First-principles data

With r2SCAN, we obtain for Ag6Re2O8TeS (space group P21) a net magnetic moment of 0.00 μB/atom.

With r2SCAN, we obtain for VAg₆Al₂ (space group #139) a formation energy of -0.07 eV/atom.